Simulation summary

crystal	space group	case	functional	remark	highest phonon wavenumber at q = 0 (without LO–TO splitting) [cm^-1]
α-SnS	Pnma, #62	biaxially strained by +2.4% in the (010) plane	DFT (r2SCAN)	without LO-TO splitting	296